crystal & system & method & remark & result \\
\hline
initially bare ZrN(100), after adsorbing 9.5 O per nm² & reaction O(g) → O(surface), 0.84 nm² cell & r2SCAN+rVV10 & not checked against measurements; a rebuilt layer, which a real surface needn't reach; the slab may be too thin & mean reaction energy between zero coverage and this coverage -7.05 eV \\
initially unpassivated 4H-SiC(11-20) with 1.9 nm⁻² adsorbed H & reaction H(g) → H(surface), 1.07 nm² cell & RPBE//r2SCAN+rVV10 & r2SCAN+rVV10 missed its lab check on metals & mean reaction energy between zero coverage and this coverage -3.37 eV \\
β-Si₃N₄(0001) (F: 6.0 nm⁻², NH: 6.0 nm⁻²) plus 4.0 adsorbed HF per nm² & reaction HF(g) → HF(surface, split or whole), 1.50 nm² cell & r2SCAN+rVV10 & not checked against measurements; a rebuilt layer, which a real surface needn't reach & mean differential reaction energy over the coverage step from 2.7 per nm² to this coverage -0.97 eV \\
H-terminated Si(111) (one H per top Si atom) with 3.5 H per nm² additionally adsorbed & reaction 1/2 H2(g) → H(surface), 1.15 nm² cell & rev-vdW-DF2//r2SCAN+rVV10 & r2SCAN+rVV10 missed its lab check on metals; a rebuilt layer, which a real surface needn't reach & mean reaction energy between zero coverage and this coverage 0.19 eV; mean differential reaction energy over the coverage step from 1.7 per nm² to this coverage 0.09 eV \\